First-principles data

We ran DD-PBE0 on HSE06 geometries on B on Ga's site next to Ga on As's site in zinc-blende GaAs (space group F-43m) (charge +1, spin 1/2, about Cs symmetry, nucleus: As with 1 B at 2.14 Å and 3 Ga at 2.47 to 2.49 Å, 3.47 Å from the atom with the most spin, mean of 2 alike) (remark: probably depends on the cell's size; the isotropic part lacks core polarization) and found that its Fermi contact hyperfine constant of ⁷⁵As is 16.6 MHz and its axial component T of the As-75 hyperfine tensor (A∥ = a_iso + 2T) is 4.11 MHz.